1. Ag4Zn6F19 in C2: r²SCAN crystallographic density Dx 5.08 g cm⁻³
2. Ti6Pt7Ga16 in Fm-3m: r²SCAN average volume per atom 16 Å3/atom
3. YAg3Ti4O12 in Im-3: r²SCAN logarithmic volume derivative of the magnetic moment 0.34, bulk modulus −V(∂P/∂V) 213 GPa
4. ZrGeAs in Pnma: r²SCAN smallest germanium–germanium separation d_min 2.57 Å, NN Ge–As separation 2.75 Å, NN Zr–As separation 2.79 Å
5. La2InTe in Pmmm: r2SCAN+rVV10 NN La–In separation 3.26 Å, NN La–Te separation 3.26 Å
6. SrMg2Cu in Cmcm: r²SCAN unscreened Drude plasma energy 4.52 eV, minimum unscreened plasma energy over polarizations 3.60 eV, energy of the lowest-lying plasmon 10.15 eV, −ε1/ε2 at 633 nm 0.20, αs (opaque sample) 29 %, daylight transmittance of a 10 nm film 25 %
7. Sr2HfTiO6 in Fm-3m: r²SCAN dE_g/dP 16.6 meV/GPa, calculated derivative of the band gap with respect to ln V -3.01 eV, calculated dE_g^dir/d ln V -3.01 eV, bulk modulus −V(∂P/∂V) 182 GPa
8. VAuGa in C2/m: r²SCAN magnetization M 0.0 μ_B/atom